Computed values

We ran r2SCAN meta-GGA on iron at the mercury position (FeHg) in zinc-blende HgTe (site fraction 1/16) (remark: doubtful: the moment doesn't fit the electron count, so bands are partly filled on this k-mesh) and found that its calculated gap between filled and empty levels is 0.000 eV.
We ran HSE06 hybrid DFT on manganese at the iron position (MnFe) in AlFeRuTa (space group F-43m) (site fraction 1/8) and found that its calculated gap between filled and empty levels is 0.000 eV.
We ran r2SCAN+rVV10 on Sn$_{2}$Si$_{5}$CGe$_{6}$ (space group P1) and found that its calculated gap between filled and empty levels is 0.000 eV.
We ran rVV10 on a neutral sulfur antisite on the tungsten site (SW) in ordered W$_{0.5}$Mo$_{0.5}$S$_{2}$ (space group P-6m2) (periodic cell with 24 atoms) and found that its calculated gap between filled and empty levels is 0.214 eV.
We ran MS1 on gallium at the lead position (GaPb) in PbLiBr$_{3}$ (space group P2$_{1}$/m) (site fraction 1/6) and found that its calculated gap between filled and empty levels is 0.583 eV.
We ran DD-PBE0 on titanium at the vanadium position (Ti$_{V}$) in VMgO$_{3}$ (space group Cmcm) (site fraction 1/6) and found that its calculated gap between filled and empty levels is 5.059 eV, its net spin moment of the cell is 5 μB and its largest spin moment on one atom is 0.795 μB.
When ordered HgSe$_{0.125}$Te$_{0.875}$ (space group P-42m) is calculated with N12, the calculated gap between filled and empty levels is 0.000 eV.
When In$_{7}$P$_{2}$As$_{2}$Sb$_{3}$ (space group R3m) is calculated with r2SCAN meta-GGA, the calculated gap between filled and empty levels is 0.000 eV.
We ran DFT (PBEsol) on a neutral missing indium atom (VIn) (site 4 of 7) in In$_{7}$P$_{3}$As$_{4}$ (space group R3m) (periodic cell with 42 atoms) (remark: doubtful: the moment doesn't fit the electron count, so bands are partly filled on this k-mesh) and found that its calculated gap between filled and empty levels is 0.000 eV.
When gold at the magnesium position (AuMg) in La$_{2}$MgSiO$_{6}$ (space group I4/m) (site fraction 1/4) is calculated with DD-PBE0, the calculated gap between filled and empty levels is 2.689 eV, the net spin moment of the cell is 1 μB and the largest spin moment on one atom is 0.555 μB.
We ran r2SCAN-L on SnPbSSe (space group P2/m) and found that its calculated gap between filled and empty levels is 0.000 eV.
When cadmium at the sodium position (CdNa) in UBa$_{2}$Na$_{2}$O$_{2}$S$_{4}$ (space group P-1) (25% Cd doping) is calculated with HSE06 hybrid DFT, the calculated gap between filled and empty levels is 1.920 eV, the net spin moment of the cell is 1 μB and the largest spin moment on one atom is 1.081 μB.
When silicon at the phosphorus position (Si$_{P}$) in CrVO4-type PVO$_{4}$ (site fraction 1/6) is calculated with vdW-DF2 (remark: not the ground state), the calculated gap between filled and empty levels is 0.000 eV.
When W substituting for Ag in delafossite AgInO2 (space group R-3m) (1 in 7) is calculated with DFT (PBEsol) (remark: doubtful: the moment doesn't fit the electron count, so bands are partly filled on this k-mesh), the calculated gap between filled and empty levels is 0.000 eV.
We ran vdW-DF-cx on ZrAgScSe$_{4}$ (space group Imma) and found that its calculated gap between filled and empty levels is 0.170 eV.
We ran DFT (PBEsol) on a neutral missing sulfur atom (VS) (next to 2 Pb and 4 Sn) in ordered PbSnS$_{1.5}$Te$_{0.5}$ (space group P-1) (periodic cell with 32 atoms) and found that its calculated gap between filled and empty levels is 0.000 eV.
When a neutral indium antisite on the aluminum site (InAl) (next to 3 P and 1 Sb) in ordered In$_{0.5}$Al$_{0.5}$P$_{0.5}$Sb$_{0.5}$ (space group R3m) (periodic cell with 32 atoms) is calculated with DFT-LDA, the calculated gap between filled and empty levels is 0.000 eV.
We ran GW (G0W0@HSE06) on CuSiO3 (space group Pmma) (remark: not the ground state) and found that its calculated gap between filled and empty levels is 6.162 eV.
We ran sX-LDA on HfSTe (space group P2$_{1}$/m) and found that its calculated gap between filled and empty levels is 0.000 eV.
When Gd substituting for Cd in chalcopyrite CdSnAs2 (space group I-42d) (1 in 8) is calculated with PBEsol+U+SOC, the calculated gap between filled and empty levels is 0.000 eV.
We ran HSE06 hybrid DFT on germanium at the nitrogen position (GeN) in anti-ReO3 Cu$_{3}$N (site fraction 1/8) and found that its calculated gap between filled and empty levels is 0.000 eV.
We ran DFT-LDA on selenium at the tin position (SeSn) in SnSb$_{2}$Te$_{4}$ (space group R-3m) (site fraction 1/4) and found that its calculated gap between filled and empty levels is 0.000 eV.
When TiYSi$_{2}$O$_{7}$ (space group C2) is calculated with GW (G0W0@r2SCAN), the calculated gap between filled and empty levels is 3.414 eV.
We ran optB88-vdW on cadmium at the selenium position (CdSe) (site 2 of 3) in HfSe$_{3}$ (space group P2$_{1}$/m) (site fraction 1/24) and found that its calculated gap between filled and empty levels is 0.000 eV.